First-principles data

With r²SCAN, we obtain for B₄MnMoW₂ (Pmm2) a L* value of 79, a CIELAB a* of 0.00, a colour coordinate b* of 3 and a C* (CIELAB color) of 3.
With r²SCAN, we obtain for Mn₂S₄Sr (Fdd2) a splitting between the top valence band and the next same-spin band of 0.11 eV.